Simulation summary

When Ga28Al3AsO48 (P1) is calculated with r2SCANh, the density is 5.74 g/cm³ and the energy above competing phases is 27 meV/atom.